Computed values

Task: estimate the r2SCAN meta-GGA result for a neutral Si-on-C antisite (next to 1 Ge and 3 Si) in GeSiC (P3m1, trigonal) (24-atom supercell, elemental reference states) (remark: doubtful: it includes the strain energy of another functional's geometry).
Answer: formation enthalpy 1.2 eV

Q: What does GGA-PBEsol give for a neutral La-site vacancy in LaLuCO (R3m, rhombohedral) (28-atom supercell, elemental reference states)?
A: The formation enthalpy is 4.9 eV.